With r2SCAN, we obtain for RuAl(110) / TiN(111) (N-terminated) coincidence interface containing interstitial F (solute coverage 1 atom per 1.64 nm², 13:21 coincidence cell, 11.3° rotation, TiN strained 1.7% and -1.2%) (remark: not checked against measurements; an idealized interface, with no sites tried inside the TiN; a lower, rearranged form isn't counted) a most negative segregation energy from an interstitial site in bulk RuAl (negative if segregation is favoured) of -1.70 eV.
Calculations on interstitial F at the Σ3 (111)[1-10] symmetric tilt grain boundary in CsCl-type RuAl (most stable interstitial site, one solute atom per 0.62 nm²) with r2SCAN (remark: not checked against measurements) yield an energy change on segregation from an interstitial site in bulk RuAl (negative if energetically favourable) of -2.42 eV.